Q: What does rVV10 give for monoclinic C4H8N2Se4 (C2/m)?
A: The volume is 15.3 Å³/atom.